Simulation summary

formula; symmetry; theory; result
tetragonal Hf-Mn-Rh compound Hf3MnRh2; No. 123; r2SCAN meta-GGA; "N(EF) with SOC 0.48 per eV per atom; cohesive energy including spin-orbit coupling 5.96 eV/atom"
TaCoZn; Cmcm; r2SCAN meta-GGA; "N(EF) with SOC 0.58 per eV per atom; cohesive energy including spin-orbit coupling 4.66 eV/atom"
BiRhTe; P21/c; r2SCAN meta-GGA; N(EF) with SOC 0.24 per eV per atom
rhombohedral AgNi2IrO6 (silver nickel iridium oxide); No. 146; r2SCAN+U; N(EF) with SOC 0.42 per eV per atom
hexagonal Ca-Sn compound Ca5Sn3; No. 193; r2SCAN meta-GGA; N(EF) with SOC 0.77 per eV per atom
tetragonal Ca-Ni-Sn compound CaNi4Sn2; No. 140; r2SCAN meta-GGA; N(EF) with SOC 0.57 per eV per atom
Y8As3Te4Se; R-3m; r2SCAN+rVV10; N(EF) with SOC 0.33 per eV per atom
tetragonal Sr2BiAs2 (strontium bismuth arsenide); No. 127; r2SCAN+rVV10; N(EF) with SOC 0.60 per eV per atom